Ba6Ge25 [P4132] by BLYP -> volume 28.6 Å³ per atom
cadmium selenochromite spinel by HSEsol -> formation energy -0.87 eV per atom